Calculated properties

compound; space group; system; functional; surface energy [J/m²]
HfPdSb; Pnma, #62; (010)-oriented surface, 4.4 Å film; PET-MAD-S 1.6 (machine-learned potential); 1.02